| Compound | System | Method | Remark | Result |
|---|---|---|---|---|
| (2×1) Si(100) with one hydrogen atom chemisorbed on each atom of the surface dimers | etch step (*Si)SiBr3 + HBr(g) → *SiH + SiBr4(g) (HBr breaking the last Si-Si back bond; once the site has reacted with 2 HBr), computational cell spanning 1.18 nm² in the surface plane | HSE06-D3(BJ)//r2SCAN+rVV10 | not checked against measurements | ΔE_ads prior to reaction (< 0 when bound) -0.27 eV |
| α-cristobalite SiO2(101) with 4.9 Si-H per nm² | etch step (*O)3SiH + HF(g) → (*O)2SiHF + *OH (HF breaking the Si-O back bond), computational cell spanning 1.63 nm² in the surface plane | rev-vdW-DF2//r2SCAN+rVV10 | not checked against measurements | ΔE_ads prior to reaction (< 0 when bound) -0.29 eV; E_rxn (product minus isolated reactants) 0.15 eV; ΔEr for the best of the sites examined (separated reactants to product) -0.34 eV |